Computed values

At the the study of a defect (r²SCAN, against HSE06's band edges) level, hydrogen at an interstitial site (H_i) in CuBe2GaTe4 (space group I-4) shows a ΔH_f of the defect at E_F = E_VBM + E_g/2 in its most favorable growth limit of 2.09 eV.

According to the study of a defect (r²SCAN+rVV10, against HSE06's band edges), hydrogen at an interstitial site (H_i) in MgHgZn2Te4 (space group I-4) has a ΔH_f of the defect at E_F = E_VBM + E_g/2 in its most favorable growth limit of 1.80 eV.

At the the study of a defect (r²SCAN, against HSE06's band edges, with one trapped carrier's self-interaction removed) level, As on Se's site in NaLaSe2 (space group C2/m) shows a ΔH_f of the defect at E_F = E_VBM + E_g/2 in its most favorable growth limit of 0.27 eV.

At the the study of a defect (r²SCAN, against HSE06's band edges) level, a magnesium dopant on a scandium site (MgSc) in YScS3 (space group R3c) shows a ΔH_f of the defect at E_F = E_VBM + E_g/2 in its most favorable growth limit of 0.06 eV.

At the the study of a defect (r²SCAN, against HSE06's band edges) level, hydrogen at an interstitial site (H_i) in BeSiAs2 (space group Pna21) shows a ΔH_f of the defect at E_F = E_VBM + E_g/2 in its most favorable growth limit of 1.86 eV.

At the the study of a defect (r²SCAN+rVV10, against HSE06's band edges, with one trapped carrier's self-interaction removed) level, Li vacancy in LiAs3O8 (space group C2/c) shows a ΔH_f of the defect at E_F = E_VBM + E_g/2 in its most favorable growth limit of 1.82 eV.

At the the study of a defect (r²SCAN, against HSE06's band edges) level, a nitrogen dopant on an oxygen site (NO) in Al3As5O12 (space group R3) shows a ΔH_f of the defect at E_F = E_VBM + E_g/2 in its most favorable growth limit of 1.53 eV.

According to the study of a defect (r²SCAN, against HSE06's band edges), a calcium dopant on an yttrium site (CaY) in Y3ZnPO3F2 (space group R-3m) has a ΔH_f of the defect at E_F = E_VBM + E_g/2 in its most favorable growth limit of -0.27 eV.

At the the study of a defect (r²SCAN+rVV10, against HSE06's band edges, with one trapped carrier's self-interaction removed) level, a lithium dopant on a beryllium site (LiBe) in KBeAlTe3 (space group C2/c) shows a ΔH_f of the defect at E_F = E_VBM + E_g/2 in its most favorable growth limit of -0.38 eV.

At the the study of a defect (r²SCAN, against HSE06's band edges) level, hydrogen at an interstitial site (H_i) in La6Ge2RuS14 (space group P3) shows a ΔH_f of the defect at E_F = E_VBM + E_g/2 in its most favorable growth limit of 1.48 eV.

At the the study of a defect (r²SCAN, against HSE06's band edges, with one trapped carrier's self-interaction removed) level, a zinc antisite on the aluminum site (ZnAl) in ZnAlPS (space group R3m) shows a ΔH_f of the defect at E_F = E_VBM + E_g/2 in its most favorable growth limit of 0.23 eV.

According to the study of a defect (r²SCAN+rVV10, against HSE06's band edges), a chlorine dopant on a sulfur site (ClS) in Ag2HfS3 (space group P31m) has a ΔH_f of the defect at E_F = E_VBM + E_g/2 in its most favorable growth limit of 0.33 eV.

According to the study of a defect (r²SCAN, against HSE06's band edges), hydrogen at an interstitial site (H_i) in indium borate (InBO3) (space group P-31c) has a ΔH_f of the defect at E_F = E_VBM + E_g/2 in its most favorable growth limit of 0.65 eV.

According to the study of a defect (r²SCAN+rVV10, against HSE06's band edges), hydrogen at an interstitial site (H_i) in ZnBeTe2 (space group R3m) has a ΔH_f of the defect at E_F = E_VBM + E_g/2 in its most favorable growth limit of 1.28 eV.

According to the study of a defect (r²SCAN, against HSE06's band edges), a carbon dopant on a nitrogen site (CN) in Cd2ZrSiN4 (space group Pc) has a ΔH_f of the defect at E_F = E_VBM + E_g/2 in its most favorable growth limit of 4.21 eV.

At the the study of a defect (r²SCAN+rVV10, against HSE06's band edges, with one trapped carrier's self-interaction removed) level, a magnesium dopant on an iridium site (MgIr) in IrSbPS4Br3 (space group P-1) shows a ΔH_f of the defect at E_F = E_VBM + E_g/2 in its most favorable growth limit of 0.37 eV.